Computed values

Within DFT-r2SCAN, NbMo4 [R-3m] (on the lattice of VMo4) is found to have a lowest Γ-point phonon frequency excluding acoustic modes (imaginary reported as negative) of 223.5 cm⁻¹.
La6MoO12 [R-3] (at 4 GPa) was studied in DFT-HSE06, where its calculated energy band gap equals 3.7 eV.
Within DFT-r2SCAN, MgScIrNi [F-43m] is found to have a formation energy of -0.6 eV/atom.
Zr2PdSb3 [P-4m2, #115] was studied in DFT-r2SCAN, where its formation energy equals -0.7 eV/atom.
Within DFT (LDA), Pb3HgS2Te2 [P3m1, #156] (remark: without LO-TO splitting) is found to have a highest-frequency Γ mode without LO–TO splitting of 230 cm⁻¹.
Within DFT (LDA), Cs2SrMg2S4 [C2/m, #12] is found to have a formation energy of -1.7 eV/atom.
Within rVV10, Mo2PtS6 [C2/m, #12] is found to have a formation energy of -0.7 eV/atom.
Within DFT-r2SCAN, TiSi5C6 [P3m1, #156] is found to have a formation energy of -0.3 eV/atom.
Ti2Ru3IrAl2 [P4/mmm, #123] was studied in PET-OMAD-S (machine-learned potential), where its volume per atom equals 14 A^3/atom.
CsRbLi4AsP [Pmm2, #25] was studied in MVS, where its effective mass of electrons equals 0.33 mₑ.
WMo [Fd-3m] was studied in RPA@r²SCAN, where its formation energy equals 0.0 eV/atom.
TiZr2Si2 [P4/mbm, #127] was studied in DFT-r2SCAN, where its volume per atom equals 18 A^3/atom.
Rb2LuBiS4 [P2/m, #10] (external pressure of 4 GPa) was studied in DFT-r2SCAN (remark: without LO-TO splitting), where its highest-frequency Γ mode without LO–TO splitting equals 288 cm⁻¹.
Within DFT-PBEsol, CaMg2BiAs [P3m1, #156] is found to have a θD from elastic constants of 275.6 K.
Within DFT (LDA), SnSi5 [Imm2, #44] (remark: doubtful: it includes the strain energy of another functional's geometry) is found to have a formation energy of 0.1 eV/atom.
Rb2Cd2SnTe4 [C2/m] was studied in PET-MAD-S 1.6 (machine-learned potential), where its K0 equals 19 GPa.
RbK2OCl [P4/mbm, #127] was studied in DFT (LDA) (remark: doubtful), where its direction-averaged optical dielectric constant equals 3.038 and its n∞ (orientational average) equals 1.743.
Pb2Sb2O7 [Imma] was studied in DD-RSH-CAM, where its calculated direct band gap equals 4.111 eV.
V3InO6 [R3, #146] was studied in DFT-PBEsol, where its polycrystalline transverse sound velocity equals 3.316 km s⁻¹ and its θD from elastic constants equals 508.3 K.
In2AlBN4 [I-4, #82] was studied in DFT-PBEsol, where its volume per atom equals 11 A^3/atom.
Within DFT-HSE06, CdNbIr2 [P4/mmm] is found to have a K0 of 183 GPa.
MnFeSi8 [Cmmm, #65] was studied in DFT-HSE06 (remark: doubtful), where its volume per atom equals 14 A^3/atom.
Within WC, CoAg2Cu [P4/mmm, #123] (remark: doubtful: it includes the strain energy of another functional's geometry) is found to have a formation energy of 0.3 eV/atom.
CsSrIrH6 [F-43m] was studied in r²SCAN+SOC, where its formation energy equals -0.5 eV/atom.